DFT results

Compound & Space group & Case & Theory & Remark & Result & expt. \\
\hline
HgRhF6 & #148 & - & r2SCANh & doubtful & computed largest energy gap near the Fermi level 1.447 eV & - \\
CoAuCu4Sn6 & #12 & - & SevenNet-0 (machine-learned potential) & without LO-TO splitting & ω_max(Γ) 212 cm-1 & - \\
Sb4SiSe2S6 & R3m & - & hybrid DFT (HSE06) & - & median ħω of optical transitions 4.455 eV; excess enthalpy over a mechanical mixture of F-43m Sb4SiSe8 and F-43m Sb4SiS8 2.346 meV/atom & - \\
Ti4CoPd & P4/mmm & - & DFT-PBEsol & - & average DOS within approximately ±0.4 eV of the Fermi level 0.850 states/eV per atom; degree of spin polarisation around EF -0.24 %; maximum site-projected spin moment 0.506 Bohr magnetons & - \\
Ti4SnSiN2 & #187 & As dopant on a N site (As_N), 1 in every 8 substituted & DFT (r2SCAN) & - & average DOS within approximately ±0.4 eV of the Fermi level 0.590 states/eV per atom & - \\
BiSO & #139 & (100) surface, film thickness 5.9 Å & r2SCAN+D3(BJ)-ATM & - & computed band gap Eg 0.00 eV & - \\
Zr2VAl3 & #166 & neutral Zr vacancy (Vac_Zr), 24-atom host supercell & DFT-PBEsol & doubtful & net μ_spin per cell 0.705 Bohr magnetons & - \\
Zr2TiPt4Si4 & #71 & - & DFT (r2SCAN) & - & aggregate shear-wave velocity VS 2.946 km s⁻¹; Debye temperature ΘD from the average sound velocity 388.3 K & - \\
CoNi5Ge2 & Pbam & Si substituting for Ge, 1 in 8 & DFT (r2SCAN) & - & a-axis length 5.000 Å; b-axis lattice constant 10.01 Å; c lattice constant 3.509 Å; average nearest-neighbor distance at the 12-coordinate dopant site 2.467 Å; ΔV/V (per-atom volumes) -0.718 % & - \\
CdAt2 & #164 & sheet, 2-layer stack & DFT-PBEsol & - & E_vac − E_CBM 4.13 eV & - \\
Y3AgAl3Ge2 & #189 & (10-10) surface, film thickness 12.1 Å & DFT (r2SCAN) & - & E_vac − EF 2.88 eV & - \\
Sc4BiTe2Se & #10 & S dopant on a Se site (S_Se), 1 in every 4 substituted & DFT (r2SCAN) & - & substitution energy -0.61 eV & - \\
In5Ga3P8 & #1 & - & BEEF-vdW & - & computed largest energy gap near the Fermi level 0.895 eV; computed E_LUMO − E_HOMO 0.895 eV & - \\
Ba2SrIn & #1 & Ca dopant on a Ba site (Ca_Ba) (11-fold site), 1 in every 16 substituted & DFT (r2SCAN) & doubtful: this method may have relaxed the cell to another structure than the given one & average DOS within approximately ±0.4 eV of the Fermi level 1.061 states/eV per atom & - \\
Bi2O2S & #58 & (001) surface, film thickness 5.7 Å & hybrid DFT (HSE06) & - & E_vac − E_VBM 5.43 eV & - \\
Mg3HgSe4 & #215 & - & mBEEF & - & volume per atom 26.9 A^3/atom & - \\
Cu3PSe4 & #121 & Ge dopant on a P site (Ge_P), 1 in every 4 substituted & DFT-PBEsol & - & computed E_LUMO − E_HOMO 0.000 eV & - \\
In2Ga2STe3 & #160 & (11-20) surface, film thickness 4.1 Å & DFT (r2SCAN) & - & E_vac − E_VBM 5.44 eV & - \\
Bi2S3 & #2 & neutral S vacancy (V_S) (5-fold site), 30-atom host supercell & hybrid DFT (HSE06) & - & computed largest energy gap near the Fermi level 0.655 eV; computed E_LUMO − E_HOMO 0.655 eV & undoped Bi2S3 (phase not stated): band gap 1.3 eV (direct, approximate) \\
CaO4Cl2 & #68 & sheet, layer number N = 1 & PET-MAD-S 1.6+D3(BJ) (machine-learned potential) & - & cleavage energy 0.38 J/m² & - \\
TiMnSb & #62 & (010) surface, film thickness 7.6 Å & DFT (LDA) & doubtful & magnetization M 0.69 Bohr magnetons per atom & - \\
K3NaFe2O8 & #164 & Rh dopant on a Fe site (Rh_Fe), 1 in every 6 substituted & r2SCAN+rVV10 & - & net μ_spin per cell 11 Bohr magnetons; maximum site-projected spin moment 1.339 Bohr magnetons & - \\
W2Rh3Zn & #123 & (110) surface, film thickness 5.9 Å & hybrid DFT (HSE06) & doubtful: it includes the strain energy of another functional's geometry & surface energy γ 2.88 J/m² & - \\
SrGa6 & #125 & (101) surface, film thickness 11.9 Å & DFT (r2SCAN) & doubtful: the cells may differ in a second way, such as a distortion that only some of them made, so their differences needn't come from the stated change & surface energy γ 0.76 J/m² & - \\